DFT results

Compound & Space group & System & Functional & Remark & Result \\
\hline
wurtzite ZnO & P63mc & Cu on Zn's site next to interstitial Li, charge 0, Cs symmetry, local vibrational mode: the 2nd highest of 7 & PBEsol at r2SCAN's lattice & its lab check passed, but had no case like this & harmonic vibrational frequency 641 cm-1 \\
($\bar{1}$11)-oriented β-ZrF$_{4}$ surface & - & reaction Zr(C2H5)3* + F* + C2H6(g) → Zr(C2H5)4* + HF(g) at a top Zr atom (originally bonded to 6 F), surface area of 1.80 nm² per cell & rev-vdW-DF2//r2SCAN+rVV10 & not checked against measurements & ligand uptake energy (negative = exothermic) 2.70 eV \\
amorphous Ta2O5 with 4.7 OH per nm² & - & surface O atom (bonded to Ta, and to Hf of the adsorbate; level with the adsorbate-free surface's top heavy atom) beside the adsorbed product of the step O-H* + O-Hf(NEtMe)3* → (O)2Hf(NEtMe)2* + HNEtMe (earlier: Hf(NEtMe)4 binds at O-H and loses NEtMe as HNEtMe), coverage 0.79 per nm² & r2SCAN on r2SCAN+rVV10 geometries & one small patch, and a learned potential made the glass; the surface is metastable, as it has a lower form; the product may have lower forms & Q$_{Bader}$ of O (ground state) -1.17 e; Bader atomic charge q(O) in the core-hole final state, hole charge counted -0.71 e \\
second intermediate in the aqueous cleavage of the Si-Si bond of SiH3-SiH3 (a cluster model of silicon) by water & - & 6 further explicit waters, in pure water, associative path; at this point: with the bond broken and a new group on the center & B3LYP-D4/C-PCM & - & distance between the central Si and the leaving Si 4.188 Å; d(Si–O) of the new bond 1.664 Å; angle θ between the newly formed bond and the bond to the leaving group (LG) 43 degrees \\